First-principles data

| Formula | Symmetry | Case | experimental value | Method | Remark | Result |
|---|---|---|---|---|---|---|
| (001)-oriented orthorhombic Au-Ag compound Au₄Ag surface | Immm | 7.4 Å slab | - | PBE+D3(BJ) | - | workfunction 5.00 eV |
| rhombohedral Hf₃S₅Te | R3 | two-dimensional (2D) nanosheet, 2 ML | - | DFT-LDA | doubtful | IP 5.86 eV |
| tetragonal tantalum telluride TaTe₄ | P4/mcc | - | - | GGA-PBE | doubtful: the k-mesh, or the interpolation on it, may be too coarse | highest Γ-point phonon frequency of the simulation cell 171.6 1/cm |
| TaNb3C4 | Pm-3m | - | - | LAK | - | ΔEf -0.65 eV/atom |
| rock-salt TiN | - | O_N, 1 out of 16 | - | GGA-PBEsol | - | lattice constant a 4.209 angstrom; average nearest-neighbor distance at the 6-coordinate dopant site 2.200 angstrom; relative change in mean atomic volume 0.350 % |
| tetragonal CaPbB₄C₄ | I422 | - | - | GGA-PBEsol | - | V/N 11.6 Å³/atom |
| cubic cesium rubidium silver fluoride Cs₂RbAgF₆ | Fm-3m | neutral V_Ag, vs. pure elements, 40 atoms/cell | - | DFT-LDA | doubtful: it includes the strain energy of another functional's geometry | formation energy E_f 4.80 eV |
| (111)-oriented cubic iridium silicide IrSi₂ surface | Fm-3m | 9.8 Å slab | - | vdW-DF-C09 | - | electronic density of states near the Fermi level (within about 0.2 eV) 0.600 states/eV per atom |
| Ti5C2N3 | R-3m | neutral O interstitial, 40-atom cell | - | GGA-PBE | - | electronic density of states near the Fermi level (within about 0.4 eV) 0.320 states/eV per atom |
| (001)-oriented monoclinic molybdenum phosphide MoP₄ surface | C2/c | 10.8 Å slab | - | GGA-PBEsol | - | mean nearest-neighbour distance 2.225 angstrom; film thickness t from the outermost nuclear positions 9.126 angstrom; shortest interatomic distance 2.186 angstrom |
| ZnInGaTe4 | I-4 | - | - | GGA-PBEsol | - | C33 45.97 GPa; C44 22.47 GPa; highest Γ-point phonon frequency of the simulation cell 207.9 1/cm; enthalpy of mixing ΔH_mix from the I-4 end members ZnIn₂Te₄ and ZnGa₂Te₄ 1.405 meV per atom; ν_VRH 0.260; speed of sound (longitudinal, polycrystalline) 3.148 km s⁻¹ |
| Nb2W3Mo2 | C2/m | - | - | DFT-LDA | - | shortest interatomic distance 2.706 angstrom |
| (11-20)-oriented rhombohedral barium lead hydride BaPbH₆ surface | R-3m | 7.2 Å slab | - | WC | - | electron affinity (EA) 4.24 eV |
| Ni2GeSi | Pmc21 | (010) surface, 11.2 Å film | - | r2SCAN meta-GGA | doubtful: it includes the strain energy of another functional's geometry | surface formation energy 2.15 J/m2 |
| cubic strontium scandium tantalum oxide Sr₂ScTaO₆ | Fm-3m | - | - | GGA-PBEsol | - | ΔEf -3.29 eV/atom |
| MoW3Pt6Au6 | I4mm | - | - | GGA-PBE | - | V/N 16.5 Å³/atom |
| monoclinic ordered KTa₀.₅Nb₀.₅O₃ | Pm | neutral V_O (site 5 of 5), calculated in a cell of 30 atoms | - | GGA-PBEsol | doubtful: the moment doesn't fit the electron count, so bands are partly filled on this k-mesh | total spin magnetic moment of the cell 0.666 μB; largest on-site spin moment 0.077 μB |
| (001)-oriented tetragonal BaO₂ surface | I4/mmm | 13.8 Å slab | - | PET-MAD-S 1.6 (machine-learned potential) | - | surface formation energy 0.35 J/m2 |
| trigonal ordered Hg₀.₅Zn₀.₅S₀.₅Se₀.₅ | P3m1 | - | - | HSE06 hybrid DFT | - | calculated band gap 0.83 eV |
| Mg4CdS5 | I-4m2 | (100) surface, 6.0 Å film | - | HSE03 | - | calculated minimum direct band gap 3.425 eV |
| (010)-oriented beta-Ga₂Se₃ surface | Cc | 17.5 Å slab | - | PBE0@PBE | - | electron affinity (EA) 3.42 eV |
| TiTa2Co9 | P3m1 | - | - | SevenNet-0 (machine-learned potential) | - | bulk modulus 196 GPa |
| GaAl3O6 | Pm | neutral Ga interstitial, 30-atom cell | - | GGA-PBEsol | doubtful: the moment doesn't fit the electron count, so bands are partly filled on this k-mesh | total spin magnetic moment of the cell 0.864 μB; largest on-site spin moment 0.202 μB |
| (100)-oriented tetragonal AlPO₄ surface | I-4 | 10.1 Å slab | - | GGA-PBEsol | - | electron affinity (EA) 4.49 eV |
| (10-10)-oriented rhombohedral ZnGeN₂ surface | R-3m | 5.2 Å slab | - | GGA-PBE | - | workfunction 5.28 eV |
| (010)-oriented M'-type LuTaO₄ surface | - | 16.2 Å slab | - | GGA-PBE | - | calculated band gap 4.06 eV |
| tantalum tungsten sulfide Ta₃WS₈ | - | two-dimensional (2D) nanosheet | - | SevenNet-l3i5 (machine-learned potential) | doubtful: the cell and its end members may not have kept one structure | mixing enthalpy ΔH_mix with respect to TaS₂ and WS₂ in the same 2D structure 5.222 meV per atom |
| LaSiGeTaO8 | I-4m2 | - | - | r2SCAN meta-GGA | doubtful | hole eff. mass (directional harmonic avg.) 0.997 m_e |
| Sr2MgB2O6 | C2/m | Ge substituting for B, 16.7% Ge | - | PBE+D3 | - | total spin magnetic moment of the cell 1 μB; largest on-site spin moment 0.345 μB |
| WO3 | Pm-3m | - | WO3 (phase not stated): band gap 2.8 eV (orthorhombic) | PBE0 | - | calculated largest spacing between adjacent energy levels near the Fermi level 2.179 eV; calculated highest occupied to lowest unoccupied eigenvalue gap 2.179 eV |
| (11-20)-oriented trigonal lanthanum yttrium oxide LaYO₃ surface | P-3m1 | 7.5 Å slab | - | HSE06@PBE | - | IP 5.19 eV |
| (101)-oriented tetragonal Ti-Mo compound TiMo₅ surface | P4/mmm | 6.0 Å slab | - | GGA-PBE | - | electronic density of states near the Fermi level (within about 0.2 eV) 1.163 states/eV per atom |